## amorphous InGaZnO4, O atom (bonded to 1 Ga and 3 Zn; 2.78 Å from the defect) at an O vacancy holding one H (charge -1; as H on metal; the missing O was bonded to 3 In and 1 Ga; nearest metals Ga at 1.5 Å, Zn at 1.9 Å, Ga at 2.2 Å, Zn at 3.2 Å and Ga at 3.3 Å)
r²SCAN results
remark: not checked against measurements; a learned potential made the glass; metals trap two of the electrons, and in HSE06 such forms are almost never as stable as charge +1; without the cell's charged background, about 0.2 eV higher per unit of positive charge; with the core hole its sign may differ
initial-state O 1s binding-energy shift (relative to its element's mean in the defect-free film): 0.00 eV
initial-state O 1s binding-energy shift (relative to the same atom without the defect): -0.45 eV